DFT results

Calculations on the reaction [C4H9S]* + HfI4 → I* + [C4H9S]HfI3 at a full inhibitor layer of butanethiol (bound by BuSH → C4H9S* + ½ H2; 6.1 per nm²) on clean Cu(111) (1.48 nm² slab cell, gas phase at 10 Pa) with transition-state theory on optB88-vdW//r2SCAN+rVV10 (remark: not checked against measurements; a higher saddle may lie on the way; a surface atom is drawn up, over an unknown barrier; an inhibitor lifts off the surface, over an unknown barrier; from a constrained structure, not a true saddle; includes a rearrangement of the surface; the top may be a constrained point on the way into the layer; with estimated vibrations) yield a log10(net TOF / s⁻¹) at 150 °C, without competing reactions of -18.2, a log10(net TOF / s⁻¹) at 250 °C, without competing reactions of -15.0 and a log10(net TOF / s⁻¹) at 350 °C, without competing reactions of -12.8. Calculations on the reaction O-H* + HfCp2Me2 → O-Hf(C5H5)Me2* + CpH (HfCp2Me2 = bis(cyclopentadienyl)dimethylhafnium) on amorphous TiO₂ surface with an OH density of 4.1 nm⁻² (1.46 nm² slab cell, gas phase at 10 Pa) with transition-state theory on r2SCAN+rVV10 (remark: this method missed its lab check on sticking probabilities; one patch of a glass that a learned potential made; with estimated vibrations) yield a log10(net TOF / s⁻¹) at 150 °C, without competing reactions of -3.4, a log10(net TOF / s⁻¹) at 250 °C, without competing reactions of -3.2, a log10(net TOF / s⁻¹) at 350 °C, without competing reactions of -3.1 and a log10(net TOF / s⁻¹) at 450 °C, without competing reactions of -3.0. Calculations on the reaction [C5H9O2]* + Hf(NMe2)4 → NMe2* + [C5H9O2]Hf(NMe2)3* (Hf(NMe2)4 = tetrakis(dimethylamido)hafnium) at a full inhibitor layer of pivalic acid (bound by tBuCOOH + OH* → C5H9O2* + H2O; 3.3 per nm²), less one molecule per cell, on amorphous HfO₂ surface with an OH density of 6.7 nm⁻² (1.19 nm² slab cell, gas phase at 10 Pa) with transition-state theory on HSE06-D3(BJ)//r2SCAN+rVV10 (remark: not checked against measurements; from a constrained structure, not a true saddle; in the adsorbed product the ligand only bridges to the surface; one patch of a glass that a learned potential made; the product can fall back, so it assumes a further step that takes 1 s; with estimated vibrations) yield a log10(net TOF / s⁻¹) at 150 °C, without competing reactions of -16.3, a log10(net TOF / s⁻¹) at 250 °C, without competing reactions of -17.2 and a log10(net TOF / s⁻¹) at 350 °C, without competing reactions of -17.8. Calculations on the reaction phenol → C6H5O* + H* (by C-H scission, with the H going to the surface's N) on bare TiN(100) (1.16 nm² cell, gas at 10 Pa) with transition-state theory on rev-vdW-DF2//r2SCAN+rVV10 (remark: this method missed its lab check on sticking probabilities; the product can fall back, so it assumes a further step that takes 1 s; with estimated vibrations) yield a log10(net TOF / s⁻¹) at 150 °C, without competing reactions of -16.5, a log10(net TOF / s⁻¹) at 250 °C, without competing reactions of -16.0, a log10(net TOF / s⁻¹) at 350 °C, without competing reactions of -15.6 and a log10(net TOF / s⁻¹) at 450 °C, without competing reactions of -15.3. With transition-state theory on optB88-vdW//r2SCAN+rVV10, we obtain for the reaction MoCl5 → MoCl4* + Cl* at a full inhibitor layer of aniline (bound by aniline → C6H6N* + H*; 1.4 per nm²), less one molecule per cell, on dried amorphous SiO₂ with 1.4 × 10¹⁴ free OH/cm² and strained, exposed surface Si (1.45 nm² slab cell, gas phase at 10 Pa) (remark: not checked against measurements; one patch of a glass that a learned potential made; the product can fall back, so it assumes a further step that takes 1 s; the slab has a lower form; with estimated vibrations) a log10(net TOF / s⁻¹) at 250 °C, without competing reactions of 4.0, a log10(net TOF / s⁻¹) at 400 °C, without competing reactions of 0.7 and a log10(net TOF / s⁻¹) at 550 °C, without competing reactions of -1.9. Calculations on the reaction [C6H15O3Si]* + Hf(NMe2)4 → NMe2* + [C6H15O3Si]Hf(NMe2)3* (Hf(NMe2)4 = tetrakis(dimethylamido)hafnium) at a full inhibitor layer of trimethoxy(propyl)silane (bound by Si(nPr)(OMe)3 → SiC6H15O3* + ½ H2; 1.8 per nm²) on bare Pt(111) (1.67 nm² cell, gas at 10 Pa) with transition-state theory on r2SCAN+rVV10 (remark: not checked against measurements; an unconfirmed saddle; the product can fall back, so it assumes a further step that takes 1 s; with estimated vibrations) yield a log10(net TOF / s⁻¹) at 150 °C, without competing reactions of -16.2, a log10(net TOF / s⁻¹) at 250 °C, without competing reactions of -16.7 and a log10(net TOF / s⁻¹) at 350 °C, without competing reactions of -16.9. Calculations on the reaction O-H* + Ru(EtCp)2 → O-Ru(EtCp)* + EtCpH (Ru(EtCp)2 = bis(ethylcyclopentadienyl)ruthenium) at a full inhibitor layer of aniline (bound by aniline + OH* → C6H6N* + H2O; 3.6 per nm²), less one molecule per cell, on wurtzite CoO(0001) with 5.7 bridging OH per nm² (a model of native cobalt oxide) (1.40 nm² slab cell, gas phase at 10 Pa) with transition-state theory on HSE06-D3(BJ)//r2SCAN+rVV10 (remark: not checked against measurements; the reference layer relaxed to a lower form; with estimated vibrations) yield a log10(net TOF / s⁻¹) at 150 °C, without competing reactions of -31.2, a log10(net TOF / s⁻¹) at 250 °C, without competing reactions of -25.4 and a log10(net TOF / s⁻¹) at 350 °C, without competing reactions of -21.5. Calculations on the reaction N-H* + Ru(tmm)(CO)3 → N-Ru(CO)3(tmm·H)* (Ru(tmm)(CO)3 = tricarbonyl(trimethylenemethane)ruthenium) at a full inhibitor layer of dichlorodimethylsilane (bound by SiMe2Cl2 + H* → SiC2H6Cl* + HCl; 2.6 per nm²), less one molecule per cell, on amorphous Si3N4 with 4.3 NH2 and 4.3 NH per nm² (1.16 nm² cell, gas at 10 Pa) with transition-state theory on r2SCAN+rVV10 (remark: not checked against measurements; from a constrained structure, not a true saddle; its edge-sharing tetrahedra may be unusually reactive; one patch of a glass that a learned potential made; the product can fall back, so it assumes a further step that takes 1 s; the slab has a lower form; the true top may be higher; with estimated vibrations) yield a log10(net TOF / s⁻¹) at 150 °C, without competing reactions of -13.9, a log10(net TOF / s⁻¹) at 250 °C, without competing reactions of -13.9 and a log10(net TOF / s⁻¹) at 350 °C, without competing reactions of -13.8. Calculations on the reaction O-H* + Hf(NMe2)4 → O-Hf(NMe2)3* + HNMe2 (Hf(NMe2)4 = tetrakis(dimethylamido)hafnium) at a full inhibitor layer of bis(dimethylamino)dimethylsilane (bound by SiMe2(NMe2)2 + H* → SiC4H12N* + C2H7N; 2.3 per nm²) on monoclinic ZrO₂(-111), hydroxylated (4.5 bridging OH per nm²) (1.33 nm² slab cell, gas phase at 10 Pa) with transition-state theory on optB88-vdW//r2SCAN+rVV10 (remark: not checked against measurements; from a constrained structure, not a true saddle; the final products' energy is unknown; the reference layer relaxed to a lower form; with estimated vibrations) yield a log10(net TOF / s⁻¹) at 150 °C, without competing reactions of -66.4, a log10(net TOF / s⁻¹) at 250 °C, without competing reactions of -55.2 and a log10(net TOF / s⁻¹) at 350 °C, without competing reactions of -47.7. Calculations on the reaction Mo(NMe2)4 → Mo(NMe2)3* + NMe2* (with one of the surface's O pulled off it and onto the Mo; Mo(NMe2)4 = tetrakis(dimethylamido)molybdenum) on native oxide of molybdenum, modeled as amorphous MoO₃ with 4.1 OH per nm² (1.46 nm² slab cell, gas phase at 10 Pa) with transition-state theory on r2SCAN+rVV10 (remark: this method missed its lab check on sticking probabilities; from a constrained structure, not a true saddle; its electronic state is in doubt; one patch of a glass that a learned potential made; other bonds change too; with estimated vibrations) yield a log10(net TOF / s⁻¹) at 150 °C, without competing reactions of -11.4, a log10(net TOF / s⁻¹) at 250 °C, without competing reactions of -6.8, a log10(net TOF / s⁻¹) at 350 °C, without competing reactions of -3.8 and a log10(net TOF / s⁻¹) at 450 °C, without competing reactions of -1.6. With transition-state theory on optB88-vdW//r2SCAN+rVV10, we obtain for the reaction Ru(EtCp)(NC4H4) → C11H12NRu* + H* (by C-H scission; Ru(EtCp)(NC4H4) = (ethylcyclopentadienyl)(pyrrolyl)ruthenium) on clean (001) surface of C54-type TiSi₂ (1.57 nm² slab cell, gas phase at 10 Pa) (remark: r2SCAN+rVV10 missed its lab check on sticking probabilities; assumes that the H is carried off; its electronic state is in doubt; other bonds change too; the adsorbed molecule has a nearly broken bond; the slab has a lower form) a log10(net TOF / s⁻¹) at 150 °C, without competing reactions of 2.4, a log10(net TOF / s⁻¹) at 250 °C, without competing reactions of 4.0, a log10(net TOF / s⁻¹) at 350 °C, without competing reactions of 4.1 and a log10(net TOF / s⁻¹) at 450 °C, without competing reactions of 4.1. With transition-state theory on r2SCAN+rVV10, we obtain for the reaction O-[C3H9Si]* + GaCl3 → O-GaCl2* + [C3H9Si]Cl at a full inhibitor layer of (dimethylamino)trimethylsilane (bound by SiMe3(NMe2) + H* → SiC3H9* + C2H7N; 2.7 per nm²) on amorphous Al₂O₃ surface with an OH density of 7.2 nm⁻² (1.11 nm² slab cell, gas phase at 10 Pa) (remark: not checked against measurements; one patch of a glass that a learned potential made; the slab has a lower form; with estimated vibrations) a log10(net TOF / s⁻¹) at 150 °C, without competing reactions of -6.2, a log10(net TOF / s⁻¹) at 250 °C, without competing reactions of -3.3 and a log10(net TOF / s⁻¹) at 350 °C, without competing reactions of -2.9.